Computed values

Task: estimate the HISS result for a 2D slab of SnAu2F8 [P-1] (number of layers: 2).
Answer: IP 10.8 eV

Task: estimate the r2SCAN result for a (010)-oriented surface of Ca2SnTe3 [Immm] (film thickness 9.5 Å).
Answer: IP 4.6 eV